DFT results

triclinic MnP₄O₁₁ in P1̄ by r2SCAN+U => density 2.82 g/cm³, energy above competing phases 5 meV/atom
tetragonal Zr₂Ni₂Sn in P4/mbm by DFT (r2SCAN) => net magnetic moment 0.00 μB/atom
rhombohedral Hf₃ZrC₂ in R3̄m by DFT (r2SCAN) => formation energy -0.76 eV/atom
rhombohedral Mg₅SeS₄ in R3̄m by DFT (r2SCAN) => volume 18.2 Å³/atom
rhombohedral CsBaF₃ in R3c by diffusion Monte Carlo on cohesion (with LDA's fixed nodes) => cohesive energy by diffusion Monte Carlo 4.63 eV per atom
orthorhombic Y₂MnS₄ in Cmc2₁ by hybrid DFT (HSE06) => computed least direct gap 2.27 eV, density 3.97 g/cm³, energy above competing phases 39 meV/atom; vs measured: density 3.94 g/cm³ (MnY2S4 type)
hexagonal ZrNiAl in P6̄2m by DFT (r2SCAN) => net magnetic moment 0.00 μB/atom
rhombohedral Rb₂Mg₃H₈ in R3̄m, (022̄1) face by DFT (r2SCAN) (remark: perhaps lowered by a distortion) => surface energy 0.33 J/m2